## hcp Pb (#194)
PBEsol results
calculated band gap: 0.00 eV
measured: Pb (phase not stated): band gap = 0 eV (a metal, no gap)

## Mg4GeSiO8 (P3m1)
WC results
calculated band gap: 4.04 eV

## LaEuPo2 (P4/mmm)
TM results
calculated band gap: 0.00 eV

## LaInSe2 (#4)
r2SCAN+D3(BJ) results
calculated band gap: 0.53 eV

## In4NSb2As (#25)
vdW-DF-cx results
calculated band gap: 0.00 eV

## ZrAs2O6F2 (#164), at 6 GPa
r2SCAN+rVV10 results
calculated band gap: 4.37 eV

## Rb2O (P42/mnm)
ωB97X results
calculated band gap: 5.54 eV

## marcasite-type RuN2, +4.5% uniaxial strain along [001]
r2SCAN results
calculated band gap: 0.00 eV

## BaHfAs2O8 (C2/m), on the lattice of BaHfP2O8
GW (G0W0 from HSE06) results
calculated band gap: 7.23 eV

## LaZnSi (#129), on the lattice of LaZnAl
HISS results
calculated band gap: 0.00 eV

## In2Al3AsBi4 (#160), on the lattice of In2Al3AsSb4
HISS results
calculated band gap: 0.00 eV

## IrRhZnAl (#216)
HSEsol+SOC results
calculated band gap: 0.00 eV